Relaxed structures from a DFT study of a Si vacancy near the interface of nitrided SiO2 on the polar faces of 4H-SiC

They can include metastable forms and reference structures, such as a clean host or a free molecule. Learned potentials proposed many of the starting structures, and made any amorphous part.

A periodic cell (C166H6N26O124Si243, charge -1, net moment 3 μB), relaxed in HSE06:
565
Lattice="10.6704 11.089 0 -11.524 11.089 0 -0.4669 -0.38 26.8402" pbc="T T T"
C -3.535 11.787 0.565
C 7.562 11.79 0.552
C 3.29 7.29 0.71
C 0.206 7.944 0.7
C -9.493 13.149 0.732
C 1.606 13.146 0.734
C 2.866 18.379 0.712
C -0.217 19.026 0.675
C -0.966 2.946 0.808
C -4.76 6.518 0.771
C -1.393 14.025 0.824
C -5.186 17.607 0.772
C 1.215 5.058 0.888
N -2.723 8.786 0.915
N 8.377 8.783 0.901
N -5.69 9.564 0.899
N 5.393 9.561 0.867
N -0.553 10.968 0.924
N 10.547 10.969 0.912
C 0.79 16.143 0.888
N -1.848 5.825 1.031
N -8.645 10.248 0.967
N 2.446 10.246 0.965
N -6.516 12.465 0.953
N 4.581 12.464 0.95
N -4.427 14.695 0.997
N 6.671 14.696 0.995
N -7.329 15.372 1
N 3.77 15.37 1
N -2.276 16.911 1.031
Si -6.069 7.853 1.315
Si 5.028 7.858 1.311
Si -1.05 9.285 1.32
Si -3.994 10.005 1.282
Si 7.111 10.006 1.275
Si -1.793 12.221 1.333
Si 9.302 12.211 1.335
Si -1.476 20.376 1.314
Si 0.761 3.329 1.45
Si 2.945 5.516 1.447
Si -3.049 7.074 1.427
Si 1.993 8.548 1.353
Si -6.961 10.756 1.392
Si 4.142 10.753 1.388
Si -9.954 11.409 1.384
Si 1.152 11.409 1.383
Si -4.843 12.991 1.375
Si 6.261 12.986 1.375
Si -7.765 13.677 1.389
Si 3.338 13.674 1.389
Si 0.342 14.419 1.448
Si 2.521 16.603 1.448
Si -3.474 18.173 1.426
Si 1.563 19.636 1.354
Si -2.318 4.132 1.458
Si -0.16 6.247 1.489
Si -2.747 15.228 1.458
Si -5.681 15.868 1.46
Si 5.419 15.863 1.46
Si -0.586 17.341 1.488
C 6.984 9.994 3.137
C -1.258 20.193 3.147
C -1.383 1.278 3.175
C -6.097 7.772 3.223
C 4.992 7.767 3.221
C 1.993 8.495 3.247
C -0.971 9.237 3.229
C -3.967 10.03 3.207
C -1.842 12.221 3.233
C 1.586 19.582 3.248
C 0.754 3.334 3.313
C -2.273 4.098 3.322
C 2.884 5.564 3.313
C -0.119 6.286 3.338
C -3.118 7.06 3.299
C -6.953 10.733 3.274
C 4.131 10.739 3.272
C -9.942 11.467 3.268
C 1.148 11.466 3.269
C -4.812 12.944 3.262
C 6.279 12.95 3.261
C -7.809 13.68 3.28
C 3.285 13.68 3.28
C 0.321 14.414 3.312
C -2.693 15.174 3.321
C -5.667 15.916 3.322
C 5.429 15.92 3.322
C 2.457 16.652 3.314
C -0.543 17.358 3.337
C -3.544 18.143 3.297
Si 0.287 1.586 3.9
Si 2.453 3.829 3.926
Si -0.551 4.553 3.934
Si -3.541 5.332 3.937
Si 4.584 6.065 3.919
Si 1.592 6.785 3.921
Si -1.407 7.536 3.92
Si -4.396 8.299 3.877
Si 6.718 8.312 3.875
Si -7.382 9.004 3.881
Si 3.715 9.007 3.877
Si 0.724 9.736 3.887
Si -2.259 10.485 3.861
Si -5.248 11.23 3.895
Si 5.86 11.234 3.894
Si -8.241 11.958 3.907
Si 2.857 11.958 3.906
Si -0.128 12.69 3.9
Si -3.118 13.441 3.905
Si 7.979 13.429 3.905
Si -6.097 14.179 3.913
Si 5.002 14.178 3.912
Si 2.028 14.917 3.927
Si -0.974 15.643 3.936
Si -3.966 16.422 3.936
Si 4.157 17.152 3.921
Si 1.163 17.877 3.92
Si -1.838 18.63 3.918
Si 0.293 20.831 3.887
C 0.303 1.609 5.79
C 2.449 3.835 5.809
C -0.548 4.568 5.814
C -3.541 5.327 5.816
C 4.58 6.062 5.806
C 1.588 6.79 5.81
C -1.409 7.537 5.805
C -4.401 8.283 5.784
C 6.692 8.28 5.781
C -7.383 9.003 5.787
C 3.71 9.003 5.785
C 0.727 9.735 5.784
C -2.261 10.479 5.766
C -5.248 11.227 5.795
C 5.844 11.228 5.792
C -8.234 11.962 5.8
C 2.86 11.962 5.8
C -0.128 12.694 5.79
C -3.112 13.438 5.796
C 7.983 13.444 5.795
C -6.091 14.182 5.801
C 5.005 14.183 5.801
C 2.02 14.923 5.809
C -0.974 15.654 5.814
C -3.967 16.413 5.815
C 4.154 17.152 5.806
C 1.162 17.879 5.81
C -1.834 18.621 5.802
C 0.305 20.823 5.782
C 8.835 10.477 5.929
Si 0.736 3.331 6.411
Si -2.265 4.081 6.409
Si 2.877 5.562 6.42
Si -0.128 6.301 6.414
Si -3.118 7.05 6.425
Si -6.102 7.784 6.424
Si 4.998 7.785 6.42
Si 2.01 8.512 6.427
Si -0.979 9.257 6.416
Si -3.969 9.999 6.412
Si 7.13 9.999 6.399
Si -6.957 10.729 6.418
Si 4.143 10.729 6.415
Si -9.947 11.457 6.401
Si 1.155 11.458 6.404
Si -1.835 12.198 6.399
Si 9.262 12.196 6.383
Si -4.818 12.949 6.422
Si 6.283 12.945 6.419
Si -7.797 13.688 6.416
Si 3.302 13.688 6.416
Si 0.309 14.423 6.414
Si -2.691 15.174 6.411
Si -5.671 15.914 6.426
Si 5.425 15.912 6.427
Si 2.449 16.653 6.42
Si -0.556 17.393 6.412
Si -3.544 18.144 6.42
Si 1.58 19.603 6.425
Si -1.407 20.346 6.402
C -1.405 1.114 8.283
C 0.737 3.339 8.296
C -2.27 4.091 8.284
C -5.249 4.821 8.316
C 2.879 5.563 8.3
C -0.133 6.31 8.292
C -3.116 7.046 8.318
C -6.103 7.777 8.316
C 4.991 7.777 8.315
C -9.089 8.51 8.326
C 2.005 8.511 8.326
C -0.978 9.261 8.311
C -3.97 9.995 8.307
C 7.116 9.992 8.314
C -6.957 10.727 8.316
C 4.137 10.726 8.316
C -9.939 11.453 8.283
C 1.157 11.453 8.284
C -1.835 12.192 8.278
C -4.818 12.952 8.312
C 6.279 12.951 8.311
C -7.79 13.693 8.295
C 3.307 13.692 8.295
C 0.31 14.424 8.296
C -2.697 15.178 8.284
C -5.676 15.911 8.315
C 2.453 16.651 8.299
C -0.558 17.396 8.291
C -3.543 18.134 8.316
C -1.396 20.341 8.317
Si -1.004 2.839 8.867
Si -3.965 3.591 8.935
Si 1.165 5.096 8.889
Si -1.829 5.804 8.932
Si -4.824 6.546 8.945
Si -2.685 8.773 8.94
Si 8.414 8.776 8.934
Si -5.677 9.495 8.947
Si 5.419 9.495 8.949
Si -11.643 10.982 8.929
Si -0.543 10.984 8.935
Si -3.538 11.719 8.934
Si 7.563 11.716 8.929
Si -6.527 12.455 8.939
Si 4.572 12.454 8.938
Si -9.49 13.166 8.885
Si 1.61 13.166 8.887
Si -1.431 13.927 8.865
Si -4.393 14.683 8.935
Si -7.379 15.416 8.948
Si 3.718 15.415 8.948
Si 0.738 16.185 8.889
Si -2.255 16.896 8.931
Si -5.251 17.638 8.943
Si -7.808 7.279 8.957
Si 3.289 7.279 8.956
Si 0.293 8.021 8.951
Si -8.669 10.235 8.953
Si 2.43 10.235 8.954
Si -0.133 19.109 8.954
C -1.012 2.839 10.717
C -9.478 13.156 10.747
C 1.62 13.155 10.748
C -1.439 13.924 10.714
C -3.958 3.598 10.831
C 1.166 5.11 10.751
C -1.825 5.802 10.835
C -4.821 6.545 10.841
C -2.683 8.781 10.834
C -5.683 9.484 10.848
C -11.632 10.993 10.839
C -0.536 10.993 10.84
C -3.536 11.723 10.831
C 7.562 11.723 10.83
C -6.532 12.455 10.834
C 4.566 12.455 10.834
C -4.386 14.687 10.83
C 0.74 16.197 10.75
C -2.251 16.89 10.833
C -5.249 17.635 10.84
C -3.109 19.869 10.832
C -7.816 7.27 10.864
C 3.279 7.27 10.864
C 0.279 8.018 10.861
C 5.41 9.483 10.851
C -8.674 10.228 10.866
C 2.422 10.229 10.867
C -7.377 15.418 10.858
C 3.721 15.418 10.858
C -0.145 19.104 10.864
Si 0.732 3.336 11.139
Si 0.306 14.424 11.139
Si -1.388 1.145 11.43
Si -2.231 4.065 11.435
Si -3.106 7.049 11.433
Si 7.119 10.001 11.448
Si -1.815 12.234 11.432
Si -4.825 12.964 11.437
Si 6.274 12.962 11.435
Si -2.658 15.154 11.433
Si -3.533 18.139 11.43
Si -5.231 4.822 11.476
Si 2.844 5.542 11.488
Si -0.121 6.277 11.486
Si -6.111 7.751 11.491
Si 4.985 7.752 11.492
Si -9.112 8.495 11.484
Si 1.984 8.495 11.484
Si -0.98 9.282 11.473
Si -3.978 10.001 11.451
Si -6.958 10.727 11.459
Si 4.139 10.726 11.46
Si -9.935 11.484 11.498
Si 1.163 11.484 11.5
Si -7.82 13.69 11.458
Si 3.279 13.689 11.459
Si -5.659 15.913 11.476
Si 2.418 16.63 11.488
Si -0.547 17.365 11.486
Si -1.406 20.371 11.47
C 0.735 3.33 12.863
C 0.307 14.418 12.863
C -1.37 1.173 13.331
C -3.098 7.061 13.297
C -3.989 10.012 13.337
C 7.108 10.011 13.337
C -6.962 10.713 13.35
C -1.797 12.262 13.331
C -4.841 12.976 13.306
C 6.256 12.975 13.306
C -3.525 18.15 13.296
C -2.194 4.051 13.353
C -5.191 4.833 13.392
C 2.823 5.503 13.427
C -0.129 6.253 13.441
C -6.129 7.722 13.413
C 4.967 7.721 13.414
C -9.13 8.485 13.37
C 1.966 8.485 13.37
C -0.987 9.315 13.383
C 4.135 10.713 13.351
C -7.837 13.703 13.368
C 3.26 13.703 13.368
C -2.621 15.14 13.352
C -5.618 15.922 13.392
C 2.397 16.591 13.427
C -0.556 17.341 13.44
C -1.413 20.404 13.382
C -9.933 11.508 13.489
C 1.164 11.508 13.489
Si 0.357 1.842 13.885
Si -2.691 2.359 13.918
Si 2.21 3.737 13.879
Si -0.374 4.383 13.89
Si -3.431 5.333 13.918
Si -7.415 8.983 13.924
Si 3.682 8.983 13.924
Si -2.296 10.557 13.939
Si 8.801 10.557 13.937
Si -5.271 11.253 13.939
Si 5.827 11.252 13.938
Si -0.07 12.931 13.886
Si -3.118 13.449 13.918
Si 1.783 14.826 13.878
Si -0.801 15.472 13.889
Si -3.858 16.423 13.917
Si -1.847 18.674 13.95
Si -1.42 7.585 13.951
Si -4.398 8.266 13.963
Si 6.699 8.265 13.963
Si -8.191 11.98 13.999
Si 2.907 11.98 14
Si -6.104 14.219 13.984
Si 4.994 14.218 13.985
Si -6.546 5.962 14.051
Si 4.551 5.962 14.052
Si 1.565 6.733 14.079
Si -10.381 9.745 14.061
Si 0.717 9.746 14.062
Si 1.138 17.822 14.078
C 0.733 3.301 15.176
C 0.306 14.39 15.175
H -4.383 8.263 15.444
H 6.715 8.257 15.443
O -3.135 5.459 15.531
O -7.613 8.942 15.547
O 3.483 8.942 15.547
O -3.562 16.548 15.53
O -2.71 2.193 15.558
O -2.551 10.744 15.573
O 8.547 10.742 15.572
O -7.884 12.063 15.623
O 3.212 12.064 15.624
O -3.136 13.283 15.557
O 4.548 5.674 15.693
N -1.59 7.782 15.665
N -5.226 11.506 15.682
N 5.871 11.506 15.682
N -6.151 14.196 15.747
N 4.947 14.197 15.748
O 4.123 16.765 15.693
N -2.016 18.871 15.664
N 0.734 9.431 15.808
N 0.309 20.52 15.808
N 1.629 6.8 15.861
N 1.203 17.888 15.858
Si -3.605 11.85 16.182
Si 7.492 11.847 16.181
H 0.716 3.272 16.264
Si -8.97 8.441 16.279
Si 2.126 8.443 16.281
Si -6.469 12.56 16.284
Si 4.628 12.56 16.284
H 0.29 14.361 16.263
Si -2.105 6.326 16.424
Si -2.532 17.416 16.423
O -0.736 5.451 16.698
Si -0.617 8.78 16.691
Si -6.509 15.586 16.729
Si 4.588 15.586 16.729
O -1.163 16.54 16.696
Si -1.043 19.869 16.69
Si 0.61 6.265 17.176
Si 0.183 17.353 17.173
O -4.971 5.179 17.707
O -2.872 6.774 17.744
O 0.028 7.69 17.718
O -5.397 16.267 17.704
O -3.299 17.864 17.742
O -0.398 18.778 17.717
O -8.518 8.44 17.808
O 2.576 8.446 17.81
O -1.313 9.702 17.823
O -3.612 11.964 17.761
O 7.485 11.958 17.76
O -7.594 15.022 17.839
O 3.503 15.023 17.838
O -1.738 20.791 17.822
O -6.621 12.608 17.9
O 4.475 12.609 17.9
Si -4.216 6.35 18.519
Si -4.641 17.436 18.518
O 1.154 5.666 18.606
O 0.729 16.752 18.601
O -5.132 7.674 18.692
O 5.966 7.669 18.699
Si 3.571 13.676 18.75
O 0.28 0.666 18.827
O -0.146 11.754 18.825
Si -7.525 13.675 18.75
O -9.009 13.078 18.953
O 2.087 13.08 18.954
Si -1.081 10.481 19.213
Si -1.507 21.569 19.213
Si -8.635 8.861 19.345
Si 2.463 8.863 19.349
O -5.068 10.338 19.303
O 6.03 10.334 19.306
Si -3.903 11.47 19.26
Si 7.195 11.467 19.259
O -9.029 10.427 19.375
O 2.07 10.429 19.383
Si -9.803 11.836 19.566
Si 1.293 11.838 19.567
Si -5.564 8.841 19.73
Si 5.535 8.837 19.736
O -2.525 10.837 19.768
O 8.573 10.836 19.768
O -3.651 5.812 19.926
O -4.074 16.89 19.921
Si 0.681 6.383 20.025
O -7.153 8.779 19.969
O 3.945 8.776 19.971
Si 0.258 17.467 20.021
O -0.954 6.21 20.122
O 1.427 7.845 20.079
O -4.112 12.811 20.131
O 6.985 12.811 20.125
O -1.377 17.292 20.122
O 1.001 18.93 20.077
O -6.908 13.87 20.221
O 4.187 13.873 20.221
O -0.377 9.836 20.562
O -0.802 20.923 20.561
Si -2.29 5.508 20.747
Si -2.716 16.594 20.749
O -2.174 3.879 20.84
O -2.6 14.966 20.852
O -4.886 8.467 21.137
O 6.21 8.465 21.145
O -10.105 11.97 21.164
O 0.986 11.976 21.164
Si -3.182 2.699 21.324
Si -3.612 13.788 21.332
O 1.191 5.678 21.396
O 0.774 16.758 21.387
Si -6.401 13.698 21.742
Si 4.702 13.694 21.739
Si -10.887 10.697 21.829
Si 0.208 10.7 21.83
O -4.982 14.471 21.881
O 6.119 14.47 21.876
O -2.528 6.101 22.22
O -3.475 10.408 22.157
O 7.622 10.409 22.156
O -6.079 12.166 22.174
O 5.023 12.16 22.164
O -2.96 17.198 22.215
O -2.459 1.831 22.484
Si -4.482 9.204 22.498
Si 6.618 9.205 22.504
O -2.894 12.919 22.495
O -0.57 0.071 22.769
O -9.836 9.935 22.797
O 1.262 9.939 22.796
O -0.999 11.161 22.772
O -7.537 14.209 22.752
O 3.572 14.198 22.758
Si 1.295 5.787 23.002
Si -2.557 11.418 23.006
Si 8.542 11.421 23.003
Si 0.867 16.86 22.994
O -5.759 9.818 23.261
O 5.34 9.819 23.266
O -3.755 8.141 23.423
O 7.347 8.145 23.431
O 1.842 4.373 23.525
Si -3.36 6.593 23.493
O 2.341 6.923 23.46
Si 4.87 11.331 23.547
O 1.424 15.449 23.512
Si -3.787 17.683 23.494
O 1.897 18.005 23.465
Si -6.231 11.327 23.55
O -4.688 5.693 23.692
O -5.117 16.785 23.69
O -0.528 17.171 23.733
O -0.089 6.123 23.751
O -7.791 11.302 23.877
O 3.308 11.309 23.87
Si 3.186 3.664 24.035
Si 2.766 14.747 24.035
Si -9.061 10.366 24.163
Si 2.042 10.369 24.158
O -2.91 11.097 24.567
O 8.188 11.106 24.564
O -6.516 7.314 24.657
O 4.587 7.316 24.672
O 4.2 4.683 24.773
Si -5.805 5.866 24.836
Si 5.294 5.865 24.84
O -2.447 6.546 24.803
Si -8.109 7.523 24.797
Si 2.995 7.529 24.799
O -5.378 11.953 24.795
O 5.722 11.967 24.785
O 3.774 15.77 24.774
O -2.871 17.621 24.801
O -8.538 9.055 24.922
O 2.567 9.061 24.918
Si -0.965 6.054 25.112
O -10.007 11.235 25.129
O 1.094 11.233 25.129
O -8.878 13.633 25.067
O 2.219 13.633 25.072
Si -1.39 17.124 25.104
O -0.043 2.175 25.225
O -0.473 13.251 25.236
O -2.812 2.364 25.354
O -3.241 13.441 25.369
O -1.117 4.476 25.473
Si -3.917 11.946 25.531
Si 7.182 11.957 25.529
O -1.549 15.549 25.482
Si 1.429 1.662 25.698
Si 1.006 12.747 25.7
Si -1.356 2.917 25.841
Si -1.785 13.994 25.85
O 2.551 6.725 26.141
O -0.294 7.143 26.145
O 2.139 17.806 26.144
O -0.693 18.203 26.123
O -5.001 5.89 26.226
O -5.424 16.967 26.229
H 0.785 4.683 26.639
H 0.364 15.768 26.639
